Computed values

Crystal & System & Functional & Remark & Effective correlation energy U for defect charge q = -1 [eV] \\
\hline
Ge vacancy near the interface of pseudomorphic Ge on Si(001) & 8.0 Å into the Ge from interface 1, Ge coordination 4 & r2SCAN meta-GGA & one site in one model; the same calculation in HSE06 missed its lab check & 0.18 \\